{"formula": "a-WO3 with 4.1 OH/nm² (W native oxide model)", "case": "reaction OH* + Hacac → acac* + H2O (Hacac = acetylacetone (enol)), 1.46 nm² cell", "xc": "ωB97M-V//r2SCAN+rVV10", "remark": "not checked against measurements; one patch of a glass that a learned potential made; other bonds change too", "reaction energy before product desorption, relative to the separated reactants [eV]": -0.06, "reaction energy between isolated reactants and isolated products [eV]": 0.48, "reaction energy for desorption of the gaseous product [eV]": 0.54}
{"formula": "amorphous In-Zn oxide (In:Zn = 1:1)", "case": "Zn atom (bonded to 4 O; 3.55 Å from the defect) at interstitial H (charge -1; as a hydroxyl; nearest metals Zn at 2.4 Å, Zn at 2.5 Å, In at 2.5 Å, In at 2.6 Å and In at 2.7 Å)", "xc": "LAK on r2SCAN geometries", "remark": "such values missed their lab check; a learned potential made the glass; it may ionize in a larger cell; metals trap two of the electrons, and in HSE06 such forms are almost never as stable as charge +1; includes a lasting rearrangement of the glass", "⁶⁷Zn quadrupole coupling constant (C_Q) [MHz]": 25.7}
{"formula": "reaction of H3PO4 with GeF3–OSiH3 (model compound for oxidized SiGe) that cleaves the Ge–O linkage in aqueous solution", "case": "3 further explicit waters, etchant at 1 mol/L, associative path", "xc": "ωB97M-V/SMD//B3LYP-D4", "remark": "this method missed its lab check; no saddle was found, so a constrained structure stands in for it", "electronic energy of TS1 (Ge–O bond formation and H transfer) relative to the separated reactants [kJ mol⁻¹]": -32.1}
{"formula": "regular O site near the interface between amorphous InGaZn4O7 and amorphous Al2O3 on top of it", "case": "5.1 Å into the amorphous Al2O3 from interface 2, total charge +1, reaction: O-H → H on another O, sought towards the channel's middle", "xc": "r2SCAN + harmonic transition-state theory", "remark": "one path at one site in one model; only H's modes are counted; no tunnelling; not checked against measurements", "KIE (kH/kD) of the forward reaction at 125 °C": 2.8, "KIE (kH/kD) of the forward reaction at 400 °C": 2.0}
{"formula": "SiO2(101) (α-cristobalite, single SiOH: 4.9 nm⁻²)", "case": "O atom (in a molecule with no bond to the surface; bonded to S; accepting 2 H bonds from O) of intact adsorbed MeSO3H, coverage 0.61 per nm²", "xc": "r2SCAN+rVV10", "d(O–S) [Å]": 1.46, "shortest H···acceptor distance among hydrogen bonds accepted from O [Å]": 1.72, "height along the surface normal, measured from the adsorbate-free slab's topmost heavy atom [Å]": 1.2}
{"formula": "fragmentation of adsorbed CoH(PF3) into CoH and PF3 adspecies on Si-terminated CoSi2(111)", "xc": "rev-vdW-DF2", "remark": "this method puts whole depositions too far uphill", "reaction energy for separately adsorbed reactants and products [eV]": 0.48}
{"formula": "amorphous InGaZnO_x (In/Ga/Zn molar ratio 4/1/1)", "case": "In atom (bonded to 5 O; to 6 O without the defect; 2.15 Å from the defect) at an O vacancy (charge 0; the missing O was bonded to 3 In and 1 Zn; nearest metals Zn at 1.9 Å, In at 2.0 Å, In at 2.1 Å, In at 2.3 Å and In at 3.7 Å)", "xc": "LAK on r2SCAN geometries", "remark": "such values missed their lab check, which had only other elements; a learned potential made the glass; it may ionize in a larger cell", "indium-115 quadrupolar coupling C_Q [MHz]": 156}
{"formula": "a single Ir adatom at a B step (with a triangular microfacet), with Si in every second site of its edge, of Ir(111)", "xc": "transition-state theory on PBEsol with r2SCAN+rVV10's prefactor", "remark": "the same calculation in r2SCAN+rVV10 missed its lab check on barriers; the adatom is metastable, as it's lower once it enters or rearranges the surface; the added element's arrangement is assumed", "rate constant k(25 °C) per path for descent of the step by hopping [s⁻¹]": 20, "rate constant k(100 °C) per path for descent of the step by hopping [s⁻¹]": 3300, "rate constant k(250 °C) per path for descent of the step by hopping [s⁻¹]": 1.1e+06, "rate constant k(400 °C) per path for descent of the step by hopping [s⁻¹]": 2.9e+07}
{"formula": "InP (110) surface, bare before adsorption, with 12.2 × 10¹⁴ F atoms/cm² adsorbed", "case": "1.47 nm² cell", "xc": "rev-vdW-DF2//r2SCAN+rVV10", "remark": "a rebuilt layer, which a real surface needn't reach; r2SCAN+rVV10 missed its lab check on level shifts", "shift of the vacuum level from the unmodified surface, relative to the potential deep in the slab [eV]": 0.89}
{"formula": "amorphous SiOCN network in which 11% of the atoms are hydrogen (simulation cell Si40O40N18C10H14)", "case": "reaction Si-O + H2 → Si-H + H-O of one molecule with one Si-O bond, at one 1.63 Å bond picked as typical, with the attacked Si bonded to 2 O, 1 N and 1 C, and the leaving O to 2 Si at an angle of 126° to the bond", "xc": "r2SCAN on r2SCAN+rVV10 geometries", "remark": "barely checked against measurements; the glass is a bond-switching model; probably about 0.2 eV too low, to judge by coupled cluster on molecules; the attacked bond doesn't fully break", "ΔE‡ (relative to the separated gas molecule and glass) [eV]": 2.88, "ΔE‡ relative to the molecule's lowest minimum beside the bond [eV]": 2.90}
{"formula": "ZrB2 (zirconium diboride)", "sg": "P6/mmm, #191", "case": "tungsten diffusion via vacancies, on Zr's site, paired with a vacancy of Zr", "xc": "HSE06 on r2SCAN geometries", "remark": "not checked against measurements; a hybrid on so coarse a k-mesh is unreliable in a metal; activation energies built on it missed their lab check", "barrier to migration parallel to the (001) plane [eV]": 6.90, "energy of the highest solute–vacancy exchange transition state above the lowest-energy solute–vacancy pair [eV]": 6.90}
{"formula": "S adsorbed on clean Al(111), coverage 4.8 nm⁻²", "case": "removal of one surface atom as Al(g), 0.83 nm² cell", "xc": "r2SCAN+rVV10", "remark": "not checked against measurements; an upper bound", "energy required for removal at the least strongly held site found, any ligands being taken from the surface [eV]": 4.28}
{"formula": "gas-phase reaction SiCl3CH3 → SiCl2CH3 + Cl", "xc": "CCSD(T)//PBE0-D3(BJ)", "remark": "not checked against measurements", "reaction enthalpy ΔrH at T = 298 K [kJ mol⁻¹]": 464.1}
{"formula": "6-atom Co cluster on the Cu(111) surface", "case": "lowest heaped or upright form", "xc": "r2SCAN+rVV10", "shortest Co-Co distance in the cluster [Å]": 2.16, "shortest bond length to surface Cu [Å]": 2.41, "sum of the Bader charges of the cluster atoms [e]": 0.53, "net Hirshfeld spin moment of the cluster [Bohr magnetons]": 12.4, "adhesion energy of the cluster to the support, without cluster relaxation energy (positive = attractive) [eV]": 9.36}
{"formula": "electron-induced dipolar dissociation of gaseous HfHF3 into F⁻ and HfHF2⁺", "xc": "PBE0-D3(BJ)//ωB97X-D3(BJ)", "remark": "not checked against measurements", "thermodynamic energy threshold E_thr at 0 K [eV]": 11.45}
{"formula": "clean (111) surface of cubic bixbyite In2O3 following hydrogen adsorption to a coverage of 2.3 atoms/nm²", "case": "removal of one surface atom as H2O(g), 1.78 nm² cell", "xc": "r2SCAN+rVV10", "remark": "not checked against measurements; an upper bound; electrons probably enter the slab's conduction band, so it's sensitive to the cell and method", "energy required for removal at the least strongly held site found, any ligands being taken from the surface [eV]": 1.68}
{"formula": "hcp strontium", "sg": "P6_3/mmc, #194", "case": "r2SCAN structure", "xc": "HSE06", "ballistic-limit conductance per cross-sectional area, current crossing the (0001) plane [×10¹⁵ S/m²]": 0.317, "ballistic-limit conductance per cross-sectional area, current crossing the (10-10) plane [×10¹⁵ S/m²]": 0.219, "ballistic-limit conductance per cross-sectional area, current crossing the (11-20) plane [×10¹⁵ S/m²]": 0.226, "ballistic-limit conductance per cross-sectional area, current crossing the (10-11) plane [×10¹⁵ S/m²]": 0.261}
{"formula": "monoclinic P21/c phase of Hf0.5Zr0.5O2 with 6.25 cat.% Si and an uncompensated O-vacancy site fraction of 3.12%", "case": "stress-free, one quasi-random Hf15Zr15Si2O62 cell", "xc": "r2SCAN+rVV10", "remark": "not checked against measurements", "shortest pseudocubic lattice parameter [Å]": 5.110, "second-longest pseudocubic lattice parameter [Å]": 5.112, "largest of the three pseudocubic cell lengths [Å]": 5.331}
{"formula": "the reaction AlHF* → AlF* + H* on Al-terminated Al3Ta(110)", "xc": "rev-vdW-DF2", "remark": "the saddle has no imaginary mode on a rigid slab", "Al–H distance in the transition state, breaking bond [Å]": 2.45, "net Bader charge on the adsorbate in the activated complex [e]": -0.72, "zero-point vibrational energy correction to the forward reaction barrier [eV]": -0.05}
{"formula": "a-SiCN:H with 21 at.% H (modeled as Si46N32C26H28)", "case": "reaction Si-C + NH3 → Si-NH2 + H-C of one molecule with one Si-C bond, at one 1.91 Å bond picked as typical, with the attacked Si bonded to 2 N and 2 C, and the leaving C to 4 Si at angles of 98°, 118° and 137° to the bond, in the product", "xc": "r2SCAN+rVV10", "remark": "the glass is a bond-switching model; other bonds change too", "d(Si–C) between the attacked and leaving atoms [Å]": 2.98, "d(Si–N) between the attacked atom and the N from the molecule [Å]": 1.84, "distance d(N–H) between the molecule's N and the H being transferred [Å]": 2.32, "distance d(C–H) between the leaving and transferred atoms [Å]": 1.09}
{"formula": "monoclinic HfO2", "sg": "P21/c", "case": "Hg on Hf's site, net spin 0 μB at charge 0 and 1 μB at charge -1", "xc": "r²SCAN", "mass-weighted structural difference ΔQ = (Σ mi ΔR_i²)^½ between charge states 0 and -1 [amu^½ Å]": 6.06, "maximum atomic displacement between charge states 0 and -1 [Å]": 0.87}
{"formula": "amorphous In-Ga-Zn oxide (In:Ga:Zn = 10:1:1)", "case": "O atom (neighbours Zn at 1.99 Å (which has 4 O), In at 2.17 Å (5 O), In at 2.28 Å (6 O), In at 2.38 Å (6 O); 2.6 Å from the defect) at an O vacancy (charge +2; the missing O was bonded to 3 In; nearest metals In at 2.4 Å, In at 2.6 Å, In at 2.9 Å, In at 2.9 Å and Zn at 3.2 Å)", "xc": "r2SCAN ΔSCF", "remark": "not checked against measurements; a learned potential made the glass; without the cell's charged background, about 0.2 eV higher per unit of positive charge", "ΔEB(O 1s) with respect to the pristine-film O average [eV]": 0.45}
{"formula": "Cu(P(CH3)3)(acac) adsorbed on Al-terminated θ-CuAl2(001)", "case": "acac: acetylacetonate", "xc": "r2SCAN+rVV10//rev-vdW-DF2", "remark": "the same calculation in rev-vdW-DF2 missed its lab check; a bond is so stretched that an adsorbate may be little more than its pieces", "adsorption energy (negative values indicate binding) [eV]": -3.98, "E_f [Cu(s)/CH4(g)/H2O(g)/PH3(g)/H2(g) references] [eV]": 3.92}
{"formula": "the gas-phase reaction AlBrI2 → AlBrI + I", "xc": "a collision-limit estimate on CCSD(T)//PBE0-D3(BJ) with Lindemann falloff", "remark": "not checked against measurements", "log10 of the upper-bound first-order rate constant (s⁻¹) at 300 °C under 100 Pa of N2": -16.3}